Simulation summary

Within DFT (LDA), Ge2SbAlS5 [P3m1] (remark: doubtful: the gap is so narrow that the bands may be inverted) is found to have a hole mass (harmonic mean over directions) of 0.609 m_e.
W2TiVS8 (tungsten titanium vanadium sulfide) [Cmm2] was studied in PET-OMAD-S (machine-learned potential) (remark: without LO-TO splitting), where its top optical phonon equals 472 cm⁻¹.
Within DFT-PBE, gold is found to have a bulk modulus of 141 GPa. In experiments on it, the bulk modulus is 173.2 GPa (298 K, isothermal).
MgZnO2 [C2/m] was studied in r²SCAN+D3(BJ)-ATM, where its volume equals 9.4 Å³ per atom.
Tl3I2Br [P-6m2] was studied in DFT-PBEsol (remark: doubtful), where its mean electron mass equals 0.22 electron masses.
Within DFT-PBE, Na2InCrO4 [C2/m] is found to have a net moment of 0.38 μB per atom.
Within DFT (r2SCAN), In3GaAl2N6 (indium gallium aluminum nitride) [Cm] ((001) biaxial strain, ε = -2.4%) is found to have a mean electron mass of 0.17 electron masses.
Within DFT-PBEsol, ordered InGa0.5Al0.5O3 [Cm] ((001) biaxial strain, ε = +2%) is found to have a mean electron mass of 0.21 electron masses.